| formula | space group | system | functional | result |
|---|---|---|---|---|
| HfTaNi4Si4 | Cmmm | - | DFT (r2SCAN) | electronic density of states near the Fermi level (within about 0.4 eV) 0.520 states/eV per atom; maximum zone-centre vibrational frequency of the computational cell 545.0 cm^-1; mixing energy relative to HfNi2Si2 and TaNi2Si2 in the I4/mmm structure 6.914 meV atom⁻¹ |
| Pt2S2SeTe | P1 | - | r2SCAN+D3(BJ) | electronic density of states near the Fermi level (within about 0.4 eV) 0.228 states/eV per atom |
| Ir5Co | P4/mmm | - | hybrid DFT (HSE06) | electronic density of states near the Fermi level (within about 0.4 eV) 0.637 states/eV per atom; DOS spin polarization near EF 4.44 %; maximum atom-resolved spin moment 2.372 μ_B |
| V3Mo3Al2C4 | P-3m1 | - | HISS | electronic density of states near the Fermi level (within about 0.4 eV) 0.465 states/eV per atom |
| Sn3Hg2PbS6 | P-31m | - | DFT (LDA) | electronic density of states near the Fermi level (within about 0.4 eV) 0.264 states/eV per atom |
| Ti4S5Te3 | P3m1 | +2.4% uniaxial strain along [11-20], other dimensions held | r2SCAN+D3(BJ)-ATM | electronic density of states near the Fermi level (within about 0.4 eV) 0.486 states/eV per atom; strain energy 3.960 meV atom⁻¹; applied uniaxial stress (σ > 0 for tension) 2.461 GPa |
| Mn2Au3Cu | P4/mmm | - | PBEsol+SOC | electronic density of states near the Fermi level (within about 0.4 eV) 0.538 states/eV per atom; maximum atom-resolved spin moment 3.694 μ_B; maximum absolute local orbital moment 0.014 μ_B |
| La6FeRuBi2 | R3m | - | DFT (r2SCAN) | electronic density of states near the Fermi level (within about 0.4 eV) 0.753 states/eV per atom; maximum zone-centre vibrational frequency of the computational cell 201.9 cm^-1 |
| Zr3C | C2/m | - | hybrid DFT (HSE06) | electronic density of states near the Fermi level (within about 0.4 eV) 0.625 states/eV per atom |
| Ti3Mo2WB6 | C2 | - | hybrid DFT (HSE06) | electronic density of states near the Fermi level (within about 0.4 eV) 0.168 states/eV per atom |
| La6AlInC2 | Fm-3m | - | DFT-PBEsol | electronic density of states near the Fermi level (within about 0.4 eV) 0.807 states/eV per atom; Voigt–Reuss–Hill shear modulus 35.75 GPa; Young's modulus (Voigt–Reuss–Hill average) 89.44 GPa; maximum zone-centre vibrational frequency of the computational cell 387.1 cm^-1; polycrystalline Poisson's ratio ν (Hill average) 0.251; speed of sound (longitudinal, polycrystalline) 4.206 km/s |
| ScTiRh4Ge4 | Cmmm | - | DFT (r2SCAN) | electronic density of states near the Fermi level (within about 0.4 eV) 0.551 states/eV per atom; maximum zone-centre vibrational frequency of the computational cell 333.3 cm^-1; mixing energy relative to ScRh2Ge2 and TiRh2Ge2 in the I4/mmm structure 2.009 meV atom⁻¹ |
| Co2HfSi2 | Fmmm | - | HISS | electronic density of states near the Fermi level (within about 0.4 eV) 0.260 states/eV per atom |
| NbSn3S8 | P-3m1 | at 1 GPa | DFT (LDA) | electronic density of states near the Fermi level (within about 0.4 eV) 0.313 states/eV per atom |
| ZrNiSi | Pnma | keeping the ZrPtSi lattice | DFT-PBEsol | electronic density of states near the Fermi level (within about 0.4 eV) 0.530 states/eV per atom |
| Ca8SnGeP2 | I4/mmm | under 2 GPa pressure | DFT (r2SCAN) | electronic density of states near the Fermi level (within about 0.4 eV) 0.351 states/eV per atom |
| ZrTi2N3 | R32 | - | SCAN+rVV10 | electronic density of states near the Fermi level (within about 0.4 eV) 0.336 states/eV per atom |
| WHf3Te8 | P-6m2 | - | rSCAN | electronic density of states near the Fermi level (within about 0.4 eV) 0.270 states/eV per atom |
| HfNi2B2 | Fmmm | - | HSE12s | electronic density of states near the Fermi level (within about 0.4 eV) 0.358 states/eV per atom |
| hcp magnesium | P6_3/mmc | - | DFT-PBEsol | electronic density of states near the Fermi level (within about 0.4 eV) 0.381 states/eV per atom |
| RuRh3 | Pm-3m | - | hybrid DFT (HSE06) | electronic density of states near the Fermi level (within about 0.4 eV) 0.881 states/eV per atom |
| Ba6InGaO10 | I-42m | - | hybrid DFT (HSE06) | electronic density of states near the Fermi level (within about 0.4 eV) 0.782 states/eV per atom |
| SrCaAl4Pt2Pb2 | Amm2 | - | DFT (r2SCAN) | electronic density of states near the Fermi level (within about 0.4 eV) 0.320 states/eV per atom; maximum zone-centre vibrational frequency of the computational cell 349.0 cm^-1; mixing energy relative to SrAl2PtPb and CaAl2PtPb in the I4mm structure 4.542 meV atom⁻¹ |
| RhCdIn | Imma | - | BEEF-vdW | electronic density of states near the Fermi level (within about 0.4 eV) 0.377 states/eV per atom; maximum zone-centre vibrational frequency of the computational cell 213.9 cm^-1 |